DFT results

VTe2 [C2/m], (001) surface by r2SCAN+rVV10 → surface energy 0.20 J/m2
orthorhombic KSnO(AsO₄) [No. 33], (201) facet by DFT-r2SCAN → surface energy 0.94 J/m2
trigonal W₂Al [No. 164], (0001) facet by DFT-r2SCAN → surface energy 2.88 J/m2
rhombohedral Y₂Cu₁₇ [No. 166], (101̄0) facet by DFT-r2SCAN → surface energy 1.59 J/m2
tetragonal AgCuHgSiSe₄ [No. 82], (110) facet by DFT-r2SCAN → surface energy 0.42 J/m2
trigonal Ca₇Ru₁₆VO₄₈ [No. 162], (0001) facet by DFT-r2SCAN → surface energy 0.83 J/m2
La3Ga4Ge4 [Immm], (001) surface by r2SCAN+rVV10 → surface energy 0.68 J/m2
Ca2Pd6P3 [P-62m], (11-20) surface by DFT-r2SCAN → surface energy 1.13 J/m2
orthorhombic ReCd₁₁As₂₄ [No. 21], (010) facet by DFT-r2SCAN → surface energy 0.58 J/m2
cubic Sc₃SnB [No. 221], (210) facet by r2SCAN+rVV10 → surface energy 1.95 J/m2
orthorhombic Y₃Si₅ [No. 43], (101) facet by DFT-r2SCAN → surface energy 1.07 J/m2
triclinic ordered Ca₄Hf₀.₁₂₅Ti₀.₈₇₅N₄ [No. 1], (111) facet by DFT-r2SCAN (remark: may be polar) → surface energy 1.27 J/m2